Sc$_{12}$Co$_6$In intermetallic (Im$\bar{3}$, no. 204) by DFT-r2SCAN → net magnetization 0.05 Bohr magnetons per atom
C40 NbSi2 (P6222), (11-21) surface, slab: large by the study of adsorption in BEEF-vdW (on RPBE's structures) → BEEF-vdW ensemble uncertainty in the H adsorption energy 0.09 eV
Pt$_2$RhSi (platinum rhodium silicide) (Cmcm, no. 63) by DFT-r2SCAN → theoretical band-gap energy 0.00 eV
Ca$_2$Pd$_9$Hg intermetallic (P4/mmm, no. 123), (1 1 3) surface plane by DFT-r2SCAN → surface energy 1.11 J/m^2
barium digermanate (Cmce, no. 64) by DFT-r2SCAN → ρ 6.13 g/cc, energy above the convex hull of competing phases 29 meV/atom, E$_{coh}$ 5.24 eV per atom
LiIrO$_3$ (lithium iridium oxide) (C2/m, no. 12) by DFT-r2SCAN → net magnetization 0.00 Bohr magnetons per atom
Pd$_2$Sc$_2$Se$_3$ (palladium scandium selenide) (R$\bar{3}$m, no. 166) by DFT-r2SCAN → cell volume per atom 19.7 Å³ per atom
ThTaMoO$_6$ (thorium tantalum molybdenum oxide) (Pc, no. 7) by r²SCAN+U+rVV10 → cell volume per atom 13.7 Å³ per atom